formula; space group; case; functional; result
Ba20PtRu11O48; No. 6; 99Ru Mössbauer spectrum; r2SCAN meta-GGA; site-averaged isomer shift δIS (rel. to Ru metal) -0.01 mm/s
Fr3Sb; No. 194; -; r2SCAN+rVV10; "interband part of Im ε(ω) at a photon energy of 3 eV 7.1; interband part of Im ε(ω) at a photon energy of 5 eV 2.9"
BaYPd10; No. 47; -; r2SCAN meta-GGA; enthalpy of formation -0.44 eV atom⁻¹
orthorhombic silicon disulfide; -; -; r2SCAN+rVV10; "Si 3p orbital occupancy per atom 2.1; S 3p orbital occupancy per atom 4.5; occupied S 3p band center relative to the valence band maximum -2.58 eV"